At the MACE-MPA-0 (machine-learned potential) level, NaH2I [Pmmn, No. 59] shows an average volume per atom of 29 Å3/atom.